Calculated properties

We ran LAK on r2SCAN geometries on an H atom (of a hydroxyl; nearest O at 0.968 and 2.24 Å; its O has Zn at 2.05 Å (which has 4 O), In at 2.16 Å (6 O), In at 2.57 Å (6 O)) at interstitial H (charge +1; as a hydroxyl; nearest metals Zn at 2.4 Å, In at 2.6 Å, In at 2.7 Å, Ga at 2.9 Å and In at 3.4 Å) in low-density non-crystalline InGaZnO4 (mass density 5.53 g/cm³) (remark: such values missed their lab check, which had only other elements; a learned potential made the glass; includes a lasting rearrangement of the glass) and found that its ²H C_Q is 0.297 MHz and its ηQ is 0.01.